Simulation summary

Calculations on CsK4CuO2Se (space group P4/mmm) (uniaxial strain ∥ [001]: -1.5%) with HISS yield a calculated band-gap energy of 3.12 eV.